First-principles data

Compound	Space group	Case	Method	Remark	Result
ScInGaN₃	#156	-	DFT (PBE)	-	me* 0.16 m_e
MgSn2Zn5Te8	P3m1	-	DFT (PBE)	-	mh* (harmonic average over directions) 0.471 m_e
BaSrTi₂O₆	#6	-	DFT (PBEsol)	doubtful	mh* (harmonic average over directions) 1.154 m_e
ordered MoAs₀.₅P₀.₅	#187	-	DFT (PBE)	-	DOS near EF (about ±0.2 eV) 0.433 states/eV per atom; average Fermi velocity 5.690 10⁵ m/s
Ga3Al4P2As5	Cm	-	DFT (PBE)	-	calculated energy gap 1.45 eV
ordered InP₀.₆₂₅Sb₀.₃₇₅	#6	-	hybrid DFT (HSE06)	doubtful: the step to a band edge, which was taken from another method's bands, may not hold here	calculated energy gap 0.00 eV
TiSiO₄	#3	-	DFT (LDA)	doubtful: it includes the strain energy of another functional's geometry	formation energy per atom -3.10 eV per atom
Na₂Cr₂O₃F₂	#12	-	PBE+U	-	lattice parameter a 10.92 Å; unit cell dimension b 7.784 Å; c-axis lattice parameter 5.965 Å; lattice angle β of the conventional cell 111.6 deg
YSc₂N₃	#12	-	PET-OMat-S (machine-learned potential)	-	modulus of rigidity (Hill average) 133.3 GPa; Hill-averaged Young's modulus 319.6 GPa
Na₂Sb₂O₃S₃	#146	-	hybrid DFT (HSE06)	-	calculated energy gap 0.00 eV
YCl	-	ultrathin sheet, biaxial in-plane strain ε = +1.2%	PBE+SOC	-	DOS near EF (about ±0.2 eV) 1.682 states/eV per atom
SnSi7C8	P3m1	-	GFN1-xTB (tight binding)	-	mean atomic volume 11.5 A^3/atom